First-principles data

β-ZrF₄(100) + 1 ZrF₄ unit, ligand transfer F* + AlCl(CH3)2 → CH3* + AlFCl(CH3), which hands CH3 to the added Zr atom (originally bonded to 6 F), 1.54 nm² slab cell by r²SCAN+rVV10 (remark: a surface atom is also pulled from its site; the product has a lower form) → equilibrium length of the newly formed C-Zr bond in the optimized product structure 2.19 Å